With DFT-r2SCAN, we obtain for Hf-segregated Mo(001)/TiN(001) coincidence interface (lowest-energy site, one solute atom per 0.79 nm², 8:9 surface unit cell match, twist angle 45°, TiN strain -0.7% and -0.7%) (remark: an idealized interface, with no sites tried inside the TiN) a solute-to-nearest-N distance for the Hf solute of 2.32 Å, a solute-to-nearest-Mo distance for the Hf solute of 2.89 Å, a solute-to-nearest-Ti distance for the Hf solute of 3.16 Å, a Bader charge of solute Hf of 1.48 e, a Hirshfeld-partitioned magnetic moment of solute Hf of 0.00 μ_B and a site volume of the Hf solute from Voronoi tessellation of 18.4 Å3.